InGaZnO4 (P2/m), F on O's site next to interstitial F, Ga and Zn ordered in rows, charge 0, on the O site with 2 Ga at 1.89 to 1.90 Å and 2 Zn at 1.99 to 2.34 Å, atom: Ga with 4 O at 1.89 to 2.11 Å and 2 F at 1.90 to 1.98 Å, 1.9 Å from the defect / PBEsol ΔSCF on r2SCAN geometries (remark: such values missed their lab check, which had only other elements) / Ga 2p core-level shift relative to the perfect crystal -0.03 eV